Calculated properties

Ca2YSe3 (P-3m1) by TM → density of states within about 0.2 eV of the Fermi level 0.239 states/eV per atom
orthorhombic Ti₅Ga₃ (Cmmm) by DFT-LDA → density of states within about 0.2 eV of the Fermi level 0.825 states/eV per atom
NbWGe2Si2 (C2/m), -1.6% biaxial strain in the (001) plane by revTPSS → density of states within about 0.2 eV of the Fermi level 0.268 states/eV per atom
cubic Ca₂CoWO₆ (Fm3̄m) by DFT (PBEsol) (remark: doubtful: the cell isn't fully relaxed) → density of states within about 0.2 eV of the Fermi level 0.221 states/eV per atom, spin polarisation near the Fermi level 64.81 %, largest spin moment on one atom 0.969 μB
trigonal ZrWSe₂Te₂ (P3̄m1) by rev-vdW-DF2 → density of states within about 0.2 eV of the Fermi level 0.531 states/eV per atom
tetragonal MgY₂ (I4/mmm), +2.25% (100) biaxial strain by mTASK → density of states within about 0.2 eV of the Fermi level 0.875 states/eV per atom, mean Fermi velocity 3.081 10⁵ m/s
orthorhombic Pd₅Cu (Cmmm), +1.5% biaxial strain in (001), no Poisson relaxation by DFT (PBEsol) → density of states within about 0.2 eV of the Fermi level 1.411 states/eV per atom, mean in-plane stress, positive in tension 5.728 GPa
hexagonal Fe₆GaSn (P6̄m2), constrained to the Fe₆GaGe lattice by DFT (PBEsol) → density of states within about 0.2 eV of the Fermi level 0.624 states/eV per atom, spin polarisation near the Fermi level -12.33 %, largest spin moment on one atom 2.071 μB
Ti2InGa (P4/mmm) by vdW-DF2 → density of states within about 0.2 eV of the Fermi level 0.814 states/eV per atom, mean Fermi velocity 3.013 10⁵ m/s, shear modulus (Hill average) 46.80 GPa, Young's modulus (Hill average) 119.0 GPa, elastic constant C11 156.2 GPa, elastic constant C12 47.63 GPa
MnCo2Ge (Fm-3m), +1.5% biaxial strain in the (001) plane by hybrid DFT (HSE06) → density of states within about 0.2 eV of the Fermi level 0.455 states/eV per atom, spin polarisation near the Fermi level -34.11 %, largest spin moment on one atom 3.743 μB, energy relative to the unstrained cell 0.239 meV/atom, mean in-plane stress, positive in tension -0.426 GPa [experiment: unstrained MnCo2Ge (Fm-3m): ordered moment = 3.61 μB (for Mn, spin moment, neutron scattering)]
tetragonal InScSe₂ (P4/mmm) by DFT (r2SCAN) → density of states within about 0.2 eV of the Fermi level 0.666 states/eV per atom, mean Fermi velocity 4.805 10⁵ m/s
cubic Cs₃ReH₆ (Fm3̄m) by SCAN → density of states within about 0.2 eV of the Fermi level 0.634 states/eV per atom, spin polarisation near the Fermi level -100 %, largest spin moment on one atom 1.898 μB
tetragonal Pd₈Tl (I4/mmm), constrained to the Pd₈Al lattice by optB88-vdW → density of states within about 0.2 eV of the Fermi level 1.120 states/eV per atom
tetragonal CuAlOSe (P4/nmm), pressurized to 0.5 GPa by TPSS → density of states within about 0.2 eV of the Fermi level 0.225 states/eV per atom
orthorhombic Co₃PdMn₂ (Amm2) by hybrid DFT (HSE06) → density of states within about 0.2 eV of the Fermi level 0.370 states/eV per atom, spin polarisation near the Fermi level -48.10 %, largest spin moment on one atom 3.796 μB
monoclinic Ti₅In₂ (C2/m) by DFT (PBEsol) → density of states within about 0.2 eV of the Fermi level 1.054 states/eV per atom
trigonal Nb₂Co₄Si₃ (P3̄m1), constrained to the Nb₂Co₄Al₃ lattice by DFT-LDA (remark: doubtful: this method may have relaxed the cell to another structure than the given one) → density of states within about 0.2 eV of the Fermi level 1.030 states/eV per atom, spin polarisation near the Fermi level -12.36 %, largest spin moment on one atom 0.393 μB, magnetocrystalline anisotropy (positive for an easy axis) -0.005 meV/atom, magnetocrystalline anisotropy per volume (positive for an easy axis) -0.066 MJ/m³, orbital moment of the most magnetic element 0.016 μB
alpha-FeSi₂ by DFT (r2SCAN) → density of states within about 0.2 eV of the Fermi level 0.386 states/eV per atom, mean Fermi velocity 2.513 10⁵ m/s
TiAg2Al5 (I4/mmm), on the lattice of TiCo2Al5 by WC → density of states within about 0.2 eV of the Fermi level 0.381 states/eV per atom
tetragonal MgCu₅Sn (P4/mmm) by DFT (PBEsol) → density of states within about 0.2 eV of the Fermi level 0.319 states/eV per atom
monoclinic Fe₃Pt₂Ni (C2/m), pressurized to 9 GPa by DFT (PBEsol) → density of states within about 0.2 eV of the Fermi level 0.715 states/eV per atom, spin polarisation near the Fermi level -39.46 %, largest spin moment on one atom 2.752 μB
tetragonal Ti₆CoAg (I4/mmm) by OFR2 → density of states within about 0.2 eV of the Fermi level 1.089 states/eV per atom
trigonal IrCo₄Ni₃ (P3m1) by DFT (PBEsol) → density of states within about 0.2 eV of the Fermi level 1.222 states/eV per atom, spin polarisation near the Fermi level -48.02 %, shear modulus (Hill average) 116.9 GPa, Young's modulus (Hill average) 303.1 GPa, elastic constant C11 429.4 GPa, elastic constant C12 191.5 GPa
Mg2Nb2Sc (I4/mmm), on the lattice of Mg2Hf2Sc by DFT-LDA → density of states within about 0.2 eV of the Fermi level 0.821 states/eV per atom
orthorhombic PtSn₄ (Ccce), +0.75% [010]/[001] shear strain by DFT (r2SCAN) → density of states within about 0.2 eV of the Fermi level 0.284 states/eV per atom, energy relative to the unstrained cell 0.126 meV/atom, shear stress 0.201 GPa
cubic NbRuCoGa (F4̄3m) by MS-PBEl → density of states within about 0.2 eV of the Fermi level 0.383 states/eV per atom, mean Fermi velocity 3.415 10⁵ m/s, spin polarisation near the Fermi level 99.22 %, largest spin moment on one atom 1.173 μB
NiPtBi3 (P21/m) by DFT (PBEsol) → density of states within about 0.2 eV of the Fermi level 0.512 states/eV per atom
orthorhombic Sc₃Ga (Immm) by DFT (r2SCAN) → density of states within about 0.2 eV of the Fermi level 0.825 states/eV per atom, mean Fermi velocity 2.959 10⁵ m/s, energy relative to the P63/mmc structure -20.18 meV/atom
orthorhombic C₂Si₃ (Imma) by TM (remark: doubtful) → density of states within about 0.2 eV of the Fermi level 0.184 states/eV per atom
orthorhombic Zr₂TaVGe₂ (Immm) by DFT (PBEsol) → density of states within about 0.2 eV of the Fermi level 0.510 states/eV per atom
Au4Pb (I4/m) by DFT (PBEsol) → density of states within about 0.2 eV of the Fermi level 0.306 states/eV per atom, shear modulus (Hill average) 22.17 GPa, Young's modulus (Hill average) 62.59 GPa, elastic constant C11 141.4 GPa, elastic constant C12 92.82 GPa, elastic constant C13 115.6 GPa
hexagonal TiS₂ (P6₃/mmc) by rev-vdW-DF2 → density of states within about 0.2 eV of the Fermi level 0.376 states/eV per atom, shear modulus (Hill average) 18.89 GPa, Young's modulus (Hill average) 49.84 GPa, energy relative to the octahedral (1T) structure 153.6 meV/atom, Poisson's ratio (Hill average) 0.319